compound & symmetry & case & method & ionization potential [eV] \\
\hline
O4 Si1 Ti1(100) surface & Cmmm & 12.5 Å thick & PBEsol & 7.60 \\
In1 N2 Sc1(11-20) surface & R-3m & 9.8 Å thick & PBEsol & 4.28 \\